PET-MAD-S 1.6 (machine-learned potential) run on Al2 B1 In1 N4 (space group P3m1, No. 156) finished: ΔEf = -0.8 eV atom⁻¹
GLLB-SC run on SiGe (space group R-3m), +1% uniaxial strain along [11-20] finished: calculated lowest direct bandgap = 1.071 eV
r²SCAN run on La1 Lu1 Nb1 O8 Ta1 (space group P2, No. 3), (010)-plane biaxial strain: -1% finished: mean atomic volume = 13 A^3/atom
PBEsol run on ReO3-type WO3, under uniaxial strain of -1.6% in the [001] direction finished: E_strain = 7.819 meV/atom, axial stress under uniaxial loading (tensile positive) = -11.21 GPa